Simulation summary

## Ta3N5 (space group Cmcm), -3% uniaxial strain along [100]
PBEsol results
calculated band gap: 1.3 eV

## MnCr$_{6}$Al$_{6}$ intermetallic (space group Immm, orthorhombic), on the lattice of MnCr6Ga6
WC results
calculated band gap: 0.0 eV

## Ta$_{3}$NiO$_{8}$ (tantalum nickel oxide) (space group Cm, monoclinic)
LDA results
calculated band gap: 0.0 eV

## ordered K$_{0.75}$Na$_{0.25}$NbO$_{3}$ (space group Im$\bar{3}$m, cubic), -3.6% biaxial strain in the (111) plane, other dimensions held
PBEsol results
calculated band gap: 1.6 eV

## Mg$_{6}$Te$_{5}$Se (space group C2/m, monoclinic)
HSE06 results
calculated band gap: 1.2 eV

## C$_{6}$Cl$_{2}$N$_{2}$S$_{4}$ (space group P2$_{1}$/c, monoclinic)
r2SCAN+D3(BJ) results
calculated band gap: 0.9 eV

## 4H-Ge (space group P6$_{3}$/mmc, hexagonal), +3% uniaxial strain along [0001]
HSEsol results
calculated band gap: 0.3 eV

## LiTaIrAl intermetallic (space group F$\bar{4}$3m, cubic)
optB86b-vdW results
calculated band gap: 0.5 eV